Formula; Space group; System; Method; Remark; Result
CdIn2GeN4; I-42m; wavelength: 850, thickness: 1200, diameter: 5, bias: 3.4, gap: HSE06, bands: hse06, hole mobility: 7; AMSET (on HSE06's bands); with an input set by hand; electron mobility in the photodiode 1818.5 cm²/(V s)
magnesium mercury selenide (Mg3Hg2Se5); I-4m2; -; AMSET (on HSE06's bands); -; "electron mobility in the photodiode 143.6 cm²/(V s); μh (photodiode) 9.5 cm²/(V s)"
ruarsite (RuAsS); -; wavelength: 355, thickness: 2000, diameter: 50, bias: 3, gap: HSE06, bands: semilocal; AMSET (on r²SCAN's bands); -; "electron mobility in the photodiode 57.7 cm²/(V s); μh (photodiode) 60.5 cm²/(V s)"
BaSrMgTeO6; F-43m; -; AMSET (on r²SCAN's bands); -; "electron mobility in the photodiode 47.0 cm²/(V s); μh (photodiode) 3.4 cm²/(V s)"
Ba5B4O10F2; C2/c; -; AMSET (on r²SCAN's bands); -; "electron mobility in the photodiode 4.5 cm²/(V s); μh (photodiode) 0.4 cm²/(V s)"
magnesium cadmium tungsten oxide (Mg2CdWO6); R3; -; AMSET (on r²SCAN's bands); -; "electron mobility in the photodiode 8.6 cm²/(V s); μh (photodiode) 12.8 cm²/(V s)"
Ba2Mg(BO3)2; R-3m; -; AMSET (on r²SCAN's bands); -; "electron mobility in the photodiode 15.8 cm²/(V s); μh (photodiode) 4.7 cm²/(V s)"
ilmenite CdSnO3; R-3; wavelength: 405, thickness: 400, diameter: 20, bias: 0.8, gap: HSE06, bands: semilocal, shift: 0.08; AMSET (on r²SCAN's bands); with an input set by hand; "electron mobility in the photodiode 244.8 cm²/(V s); μh (photodiode) 4.8 cm²/(V s)"
scheelite HfGeO4; -; -; AMSET (on HSE06's bands); -; "electron mobility in the photodiode 45.0 cm²/(V s); μh (photodiode) 8.4 cm²/(V s)"
dysprosium gallium oxide (Dy3GaO6); Cmc2_1; wavelength: 213, thickness: 1200, diameter: 40, bias: 3, gap: G0W0, bands: semilocal; AMSET (on r²SCAN's bands); -; "electron mobility in the photodiode 75.2 cm²/(V s); μh (photodiode) 7.2 cm²/(V s)"
Cd5Se4S; P3m1; -; AMSET (on HSE06's bands); -; "electron mobility in the photodiode 348.1 cm²/(V s); μh (photodiode) 27.8 cm²/(V s)"
KAg3TeSe; P-1; wavelength: 780, thickness: 2000, diameter: 20, bias: 3, gap: HSE06, bands: semilocal; AMSET (on r²SCAN's bands); -; "electron mobility in the photodiode 123.5 cm²/(V s); μh (photodiode) 12.7 cm²/(V s)"
BaZn2(BO3)2; P2_12_12_1; -; AMSET (on r²SCAN's bands); -; "electron mobility in the photodiode 15.6 cm²/(V s); μh (photodiode) 0.1 cm²/(V s)"
Ca2Pb3O8; C2/m; -; AMSET (on r²SCAN's bands); -; "electron mobility in the photodiode 102.0 cm²/(V s); μh (photodiode) 2.4 cm²/(V s)"
cesium selenide (Cs2Se3); Cmc2_1; -; AMSET (on r²SCAN's bands); -; "electron mobility in the photodiode 16.3 cm²/(V s); μh (photodiode) 0.9 cm²/(V s)"